Computed values

r2SCAN gives PtAl2 in Fm-3m (fluorite-type structure, in biaxial tension in (111), equal strains in the plane, free along its normal) (remark: not checked against measurements; approximate; only a few wavevectors were tested) a critical true stress σc (phonon instability occurs first) of 13.5 GPa and a biaxial engineering strain at first instability of 7.1 %.
r2SCAN predicts that V (vanadium) in Im-3m (tensile axis ∥ [100], all other σij = 0) (remark: not checked against measurements; approximate; only a few wavevectors were tested) has a true stress at the onset of the first instability (elastic) of 9.07 GPa and a critical engineering tensile strain εc for the first lattice instability of 6.0 %.
r2SCAN gives CoAl (cobalt aluminide) in Pm-3m (uniaxial strain ⊥ (100), zero transverse strain) (remark: not checked against measurements; run without spin, though a magnetic state lies lower at the highest stress; approximate; only a few wavevectors were tested) a critical true stress σc (phonon instability occurs first) of 35.6 GPa and a critical engineering tensile strain εc for the first lattice instability of 29.0 %.
r2SCAN gives RuSi (ruthenium monosilicide) in Pm-3m (uniaxial tension along [100] superimposed on a constant hydrostatic pressure of 8 GPa, other stress components relaxed, stress and strain relative to the hydrostatic state) (remark: not checked against measurements; approximate; only a few wavevectors were tested) a critical true stress σc (phonon instability occurs first) of 30.8 GPa and a critical engineering tensile strain εc for the first lattice instability of 8.9 %.
r2SCAN gives Mo3Si (trimolybdenum silicide) in Pm-3n (Cr3Si prototype, fully relaxed shear in the (011)[100] slip system) (remark: not checked against measurements; approximate; only a few wavevectors were tested) a critical true stress σc (phonon instability occurs first) of 23.8 GPa and a critical engineering shear strain γc for the first lattice instability of 27.0 %.